DFT results

1. acetic acid adsorbed on bare β-Ga2O3(010), coverage 0.73 per nm², intact: r²SCAN+rVV10 (remark: the surface is metastable, as it has a lower form; at best metastable, as a reacted form is lower in r2SCAN+rVV10; a bond of the surface opens) adsorption energy (negative if bound) -2.15 eV
2. SiH$_{3}$Cl(ads) on a-Al$_{2}$O$_{3}$, OH site density 7.2 /nm², coverage 0.90 per nm², intact: RPBE-D3//r²SCAN+rVV10 (remark: not checked against measurements; one small patch, and a learned potential made the glass; the surface is metastable, as it has a lower form; a bond of the surface opens) adsorption energy (negative if bound) -0.90 eV
3. octafluorocyclobutane adsorbed on amorphous HfO2 with 6.7 OH per nm², coverage 0.84 per nm², intact: HSE06-D3//r²SCAN+rVV10 (remark: not checked against measurements; one small patch, and a learned potential made the glass) adsorption energy (negative if bound) -0.55 eV
4. SiHMe3 adsorbed on TiN(111), with a full layer of O in the places of the next N, coverage 1.08 per nm², intact: vdW-DF2 (remark: not checked against measurements; an idealized termination) adsorption energy (negative if bound) -0.35 eV
5. Cr(CO)$_{6}$(ads) on a-SiO$_{2}$, OH site density 4.1 /nm², coverage 0.69 per nm², intact: HSE06-D3//r²SCAN+rVV10 (remark: the same calculation in r2SCAN+rVV10 missed its lab check; one small patch, and a learned potential made the glass; the surface is metastable, as it has a lower form) adsorption energy (negative if bound) -0.83 eV
6. BuOH adsorbed on Ru(0001), with a full layer of H in fcc hollows, coverage 0.99 per nm², intact: rev-vdW-DF2 (remark: not checked against measurements) adsorption energy (negative if bound) -0.47 eV
7. MeSH adsorbed on bare Mo(110), coverage 0.89 per nm², intact: vdW-DF2 (remark: the same calculation in r2SCAN+rVV10 missed its lab check; at best metastable, as a reacted form is lower in r2SCAN+rVV10) adsorption energy (negative if bound) -0.98 eV
8. hexafluorobutadiene adsorbed on bare CoSi2(111), ending in a Si-Co-Si trilayer, coverage 0.91 per nm², intact: r²SCAN+rVV10 (remark: not checked against measurements; at best metastable, as a reacted form is lower in r2SCAN+rVV10) adsorption energy (negative if bound) -1.73 eV
9. aniline adsorbed on Si0.5Ge0.5(100)-(2×1), with one H on each dimer atom, coverage 0.82 per nm², intact: RPBE-D3//r²SCAN+rVV10 (remark: not checked against measurements; one random arrangement of the alloy) adsorption energy (negative if bound) -0.41 eV
10. GeH4 adsorbed on bare amorphous InGaZnO4, coverage 0.86 per nm², intact: RPBE-D3//r²SCAN+rVV10 (remark: not checked against measurements; one small patch, and a learned potential made the glass) adsorption energy (negative if bound) -0.55 eV
11. CoCp(CO)2 adsorbed on hydroxylated hexagonal La2O3(0001), with 10.0 OH per nm², coverage 0.83 per nm², intact: RPBE-D3//r²SCAN+rVV10 (remark: not checked against measurements; one of several forms of this termination; the surface is metastable, as it has a lower form; a bond of the surface opens) adsorption energy (negative if bound) -0.75 eV
12. InI$_{3}$ on clean Cu(111), coverage 1.14 per nm², intact: rev-vdW-DF2 (remark: the same calculation in r2SCAN+rVV10 missed its lab check; partly dissociated, with a bond stretched by over 18%; counts from the monomer, though the vapour can be largely dimers; at best metastable, as a reacted form is lower in r2SCAN+rVV10) adsorption energy (negative if bound) -3.05 eV
13. Al(CH$_{3}$CH(CH$_{2}$)CH$_{3}$)2F adsorbed on the Al/Co-terminated CoAl(110) surface: optB88-vdW//rev-vdW-DF2 (remark: the same calculation in rev-vdW-DF2 missed its lab check; some starts fell apart, so it may be short-lived) adsorption energy (negative if bound) -2.10 eV, formation energy (against Al(s), CH4(g), HF(g) and H2(g)) 1.44 eV
14. AlCl on Ir(111): RPBE//rev-vdW-DF2 (remark: the same calculation in rev-vdW-DF2 missed its lab check) adsorption energy (negative if bound) -3.11 eV, formation energy (against Al(s), HCl(g) and H2(g)) -2.77 eV
15. atomic H adsorbed on a free monolayer of MoS2, with one top S in 16 missing, coverage 0.72 per nm²: rev-vdW-DF2//r²SCAN+rVV10 (remark: not checked against measurements) adsorption energy (negative if bound) -2.66 eV, adsorption energy (against half a free H2 molecule) -0.23 eV
16. H$_{2}$ adsorbed at a hydroxylated wurtzite ZnO(0001) surface bearing 5.6 OH in bridging sites per nm², coverage 0.92 per nm², intact: ωB97M-V//r²SCAN+rVV10 (remark: not checked against measurements; the slab has an unscreened polarization field) adsorption energy (negative if bound) -0.11 eV
17. Si2Cl6 adsorbed on bare MgO(100), coverage 0.71 per nm², intact: HSE06-D3//r²SCAN+rVV10 (remark: not checked against measurements; a bond of the surface opens) adsorption energy (negative if bound) -2.38 eV
18. WCl$_{5}$/Si(100)-(2×1)-Cl (one Cl bonded to each dimer atom), coverage 0.85 per nm², intact: RPBE-D3//r²SCAN+rVV10 (remark: not checked against measurements) adsorption energy (negative if bound) -0.38 eV
19. SiMe3Cl adsorbed on bare GaAs(110), coverage 0.74 per nm², intact: ωB97M-V//r²SCAN+rVV10 (remark: the same calculation in r2SCAN+rVV10 missed its lab check) adsorption energy (negative if bound) -0.71 eV
20. atomic S adsorbed on bare cubic TaN(100), distorted, coverage 0.65 per nm²: RPBE (remark: the same calculation in r2SCAN+rVV10 missed its lab check; the thin slab distorts; the surface is metastable, as it has a lower form) adsorption energy (negative if bound) -4.56 eV
21. atomic Cl adsorbed on GaN(0001), with three Cl for every four top Ga atoms, coverage 0.95 per nm²: RPBE-D3//r²SCAN+rVV10 (remark: not checked against measurements; the slab has an unscreened polarization field; at best metastable, as a reacted form is lower in r2SCAN+rVV10) adsorption energy (negative if bound) -0.86 eV, adsorption energy (against half a free Cl2 molecule) 0.44 eV
22. SiH$_{3}$(NiPr$_{2}$) on clean Rh(111), coverage 1.01 per nm², intact: r²SCAN+rVV10 (remark: this method missed its lab check; at best metastable, as a reacted form is lower in r2SCAN+rVV10) adsorption energy (negative if bound) -1.05 eV
23. butanal adsorbed on β-Si3N4(0001) with 6.0 F and 6.0 NH per nm², coverage 0.67 per nm², intact: HSE06-D3//r²SCAN+rVV10 (remark: not checked against measurements) adsorption energy (negative if bound) -0.62 eV
24. Mo(NMe2)4 adsorbed on bare β-Mo2N(001), coverage 0.69 per nm², intact: vdW-DF2 (remark: the same calculation in r2SCAN+rVV10 missed its lab check; the surface is metastable, as it has a lower form) adsorption energy (negative if bound) -2.68 eV